Calculated properties

MACE-MPA-0 (machine-learned potential) predicts that TiMoCo6 in P-6m2, No. 187 (remark: without LO-TO splitting) has a top optical phonon of 248 cm⁻¹.

PBEsol gives RbKCu2F6 in I422, No. 97 (at 4 GPa) a lattice constant a of 5.617 Å, a lattice constant c of 7.943 Å, a density of 4.845 g/cm³, a mean distance to the nearest neighbour of 2.148 Å and a mean distance from the K site to its 12 nearest neighbours of 2.808 Å.

r2SCAN gives Sr2GeO4 in Fddd, No. 70 a mean electron mass of 0.40 electron masses.

MEAM (force field) predicts that Fe3Al in Fm-3m (-0.75% uniaxial strain along [110]) has an energy relative to the unstrained cell of 0.456 meV/atom and a uniaxial stress, positive in tension of -1.625 GPa.

PET-OMat-S (machine-learned potential) predicts that Ni3Au4 in I4/mmm, No. 139 has an energy of formation of 0.1 eV per atom.

optPBE-vdW gives NaScAg2Cl6 in R3, No. 146 (at 1.5 GPa) (remark: doubtful) a mean electron mass of 2.35 electron masses.

PET-OMAD-S (machine-learned potential) gives BeAsP in Pna21, No. 33 a shear modulus (Hill average) of 52.03 GPa, a Young's modulus (Hill average) of 126.3 GPa, a Poisson's ratio (Hill average) of 0.214, a longitudinal speed of sound in a polycrystal of 6.314 km/s, a transverse speed of sound in a polycrystal of 3.809 km/s and an elastic Debye temperature of 480.8 K.

PBEsol predicts that SrHgIn3 in I4mm, No. 107 has a volume of 27 Å³ per atom.

LDA gives Nb3B4 in Immm, No. 71 (+2% biaxial strain in the (100) plane) a density of states within about 0.2 eV of the Fermi level of 0.300 states/eV per atom, an energy relative to the unstrained cell of 15.47 meV/atom and a mean in-plane stress, positive in tension of 11.66 GPa.

PBEsol predicts that LiY2RuO6 in C2/m, No. 12 has a volume of 11 Å³ per atom.

LDA+SOC gives Ca2Au10AlGa in P-4m2, No. 115 a density of states within about 0.4 eV of the Fermi level of 0.363 states/eV per atom.

MACE-MPA-0 (machine-learned potential) predicts that VRu5 in Cmmm, No. 65 (remark: without LO-TO splitting) has a top optical phonon of 210 cm⁻¹.

SevenNet-0 (machine-learned potential) predicts that UPdAl in P-62m, No. 189 has an energy of formation of -0.4 eV per atom.

r2SCAN gives NaLiPb2Cl6 in R3, No. 146 a bulk modulus of 22 GPa.

MACE-MPA-0 (machine-learned potential) gives V2Fe3Pt3 in Pmmm a bulk modulus of 206 GPa.

HSE06 gives Cr3Si-type V3Pt (at 3 GPa) a density of states within about 0.2 eV of the Fermi level of 0.892 states/eV per atom.